Calculated properties

Task: estimate the r2SCAN result for CrCo3Ni4 [I4/mmm].
Answer: interband contribution to ε_2 at 0.5 eV 64, interband contribution to ε_2 at 0.75 eV 64, interband contribution to ε_2 at 1 eV 73, interband contribution to ε_2 at 1.25 eV 55, interband contribution to ε_2 at 1.5 eV 46 and interband contribution to ε_2 at 2 eV 33

Task: estimate the r2SCAN result for La2Co3 [Cmce] (remark: metallic, and in good metals electrons carry most of the heat).
Answer: bulk modulus divided by modulus of rigidity 4.43, P-wave velocity V_P 3.31 km s⁻¹, v_t 1.38 km s⁻¹, Debye-averaged speed of sound 1.56 km s⁻¹, Θ_D 171 K and κ_L,min 0.46 W/mK

Task: estimate the r2SCAN + SOC result for trigonal Ba3Sc2MoO9 [P-3m1].
Answer: valence-band spin splitting 0.00 meV, valence-band spin-splitting strength α_v 0.00 eV Å, CB spin splitting 0.00 meV and conduction-band spin-splitting coefficient α 0.00 eV Å

Task: estimate the r2SCAN result for monoclinic La2Pd3Si2 [C2/m].
Answer: Drude plasma frequency 3.81 eV, √⟨v_F²⟩ 4.68 ×10⁵ m/s, resistivity–mean free path product (ρλ) 16.8 ×10⁻¹⁶ Ω m², lowest plasma frequency ω_p 2.71 eV, largest principal plasma frequency 5.27 eV and resistivity scaling figure of merit ρλ for the best axis 9.09 ×10⁻¹⁶ Ω m²

Task: estimate the r2SCAN result for monoclinic Tl2U2O7 [C2/m].
Answer: m_e* (DOS) 6.8 m0, effective density of states in the conduction band at 300 K 4.4e+20 per cm³, splitting between the lowest and second-lowest conduction bands 0.00 eV, effective mass (holes) 1.9 m0, hole DOS mass m_dh 1.8 m0 and effective DOS N_v (T = 300 K) 6e+19 per cm³

Q: What does r2SCAN+rVV10 give for trigonal BaLaPt2Sb2 [P-3m1]?
A: The Drude plasma frequency is 3.37 eV, the √⟨v_F²⟩ is 6.95 ×10⁵ m/s, the resistivity–mean free path product (ρλ) is 31.2 ×10⁻¹⁶ Ω m², the lowest plasma frequency ω_p is 0.44 eV, the largest principal plasma frequency is 4.12 eV and the resistivity scaling figure of merit ρλ for the best axis is 21.0 ×10⁻¹⁶ Ω m².

Q: What does r2SCAN give for tetragonal CrNiPd2 [P4/mmm]?
A: The net spin moment is 0.18 μB/atom.

Task: estimate the r2SCAN result for CaZnAs2 [P4/nmm].
Answer: number of electrons in occupied 3d states per Zn atom 10, DOS-weighted average of E − E_F over occupied Zn 3d states -8.01 eV, number of electrons in occupied 4s states per As atom 1.8, DOS-weighted average of E − E_F over occupied As 4s states -10.86 eV, number of electrons in occupied 4p states per As atom 4.2 and DOS-weighted average of E − E_F over occupied As 4p states -2.93 eV

Task: estimate the r2SCAN+U result for NaCr2ThO8 [I-4m2].
Answer: atomic volume 13.8 Å³/atom

Q: What does r2SCAN give for monoclinic La2Mg3Cu2 [C2/m]?
A: The ħω_p (intraband, unscreened) is 3.07 eV, the unscreened plasma energy (minimum over polarisation directions) is 2.82 eV, the lowest volume plasmon energy E_p is 11.45 eV, the negative of the ratio of the real to the imaginary part of the permittivity at 633 nm is 0.44, the solar absorptance of an opaque sample is 35 % and the fraction of daylight transmitted by a 10-nm-thick film is 25 %.

Q: What does r2SCAN+rVV10 give for monoclinic Y6BiP2Te3 [C2/m]?
A: The mean Bader atomic volume of yttrium is 16.5 Å^3, the mean Bader atomic volume of bismuth is 40.7 Å^3, the mean Bader atomic volume of phosphorus is 32.5 Å^3 and the mean Bader atomic volume of tellurium is 40.6 Å^3.

Q: What does r2SCAN give for cubic YNiPdSn [F-43m]?
A: The dip position in the reflection spectrum is 400 nm and the R_min at the reflectivity dip is 29 %.

Q: What does r2SCAN give for MoRhPt2 [I-4m2]?
A: The absorption cross section per unit volume of a small sphere in water from 400 to 700 nm is 6.2 μm²/μm³ and the absorption cross section per unit volume of a small sphere in water from 700 to 1350 nm is 2.5 μm²/μm³.

Task: estimate the r2SCAN+rVV10 result for Ca3PdSb3 [C2/m].
Answer: DOS(E_F) (with SOC) 0.39 per eV per atom

Q: What does r2SCAN give for orthorhombic YbCN2 [Pnma]?
A: The energy offset between the first and second valence bands is 0.00 eV.

Q: What does HSE06 give for CsLiFe2Cl6 [P1]?
A: The maximum absolute site-projected moment within Fe spheres is 3.49 μB.